DFT results

stannite Ag2CdGeSe4
functional: PBEsol
lowest optical phonon at the zone centre (negative if imaginary): 26.20 cm⁻¹

VMoNbS6, neutral S vacancy (next to 2 Mo and 1 V) in a sheet, 27-atom cell
functional: PBEsol
work function: 5.74 eV

Ti8C2N(001) slab [C2/m, No. 12], 13.4 Å slab
functional: PBEsol+DMFT
largest lasting moment of a d shell in the paramagnet: 0.367 μB
largest instantaneous moment of a d shell: 1.624 μB
mass enhancement of the quasiparticles: 1.261

hafnium germanate [I41/a, No. 88], point defect Ba_{Hf}, substitution level 1/4
functional: mBJ
net spin moment of the cell: 2 μB
largest spin moment on one atom: 0.382 μB